## (001)-oriented polar orthorhombic Hf0.5Zr0.5O2 (space group Pca2_1) between short-circuited titanium-terminated TiN(111) electrodes, 8 cation planes thick, ordered alloy, rock-salt TiN strained to fit the film, abrupt single-domain model, polarization counted from cubic fluorite, with 1 O removed for each outermost cation at its top interface, polarized away from the top interface, at the interface that the polarization points away from
r2SCAN+rVV10 results
remark: not checked against measurements; the film became distorted at an interface
areal density of contacts from the film's Zr to the electrode's Ti: 13.9 per nm²
shortest length of contacts from the film's Zr to the electrode's Ti: 2.95 Å
mean length of contacts from the film's Zr to the electrode's Ti: 3.37 Å
areal density of contacts from the film's Hf to the electrode's Ti: 13.9 per nm²
shortest length of contacts from the film's Hf to the electrode's Ti: 2.98 Å
mean length of contacts from the film's Hf to the electrode's Ti: 3.39 Å

## (001)-oriented polar orthorhombic Hf0.5Zr0.5O2 (space group Pca2_1) between short-circuited titanium-terminated TiC(111) electrodes, 8 cation planes thick, ordered alloy, rock-salt TiC strained to fit the film, abrupt single-domain model, polarization counted from cubic fluorite, at the interface that the polarization points away from
r2SCAN+rVV10 results
remark: not checked against measurements; the film became distorted at an interface
areal density of contacts from the film's Zr to the electrode's Ti: 12.6 per nm²
shortest length of contacts from the film's Zr to the electrode's Ti: 2.99 Å
mean length of contacts from the film's Zr to the electrode's Ti: 3.47 Å